Simulation summary

We ran r2SCAN+rVV10 on a t-ZrO$_2$ (101) slab in vacuum (P42/nmc, 6 cation layers) (indices referred to a 3.6 × 3.6 × 5.2 Å cell, clean surfaces, 2 Sc substituting for Zr and 1 O vacancy per 45 Å² surface cell, dopants in the top cation layer) (remark: this method missed its lab check; the doped film is only metastable with the dopants in the middle; includes a rearrangement of a face with the dopants in the middle) and found that its ΔE$_{seg}$ from the slab center, negative if favorable is -0.513 eV per Sc. When a free-standing (100) film of 6 cation layers cut from polar orthorhombic (Pca21) HfO2 (polar axis c, 1×2 cell, bare, doped with 2 Sc for Hf and 1 O vacancy per 51 Å² cell, dopants in the second cation layer) is calculated with r2SCAN+rVV10 (remark: this method missed its lab check; the doped film is only metastable with the dopants in the middle; includes a rearrangement of a face with the dopants in the middle), the ΔE$_{seg}$ from the slab center, negative if favorable is -0.154 eV per Sc.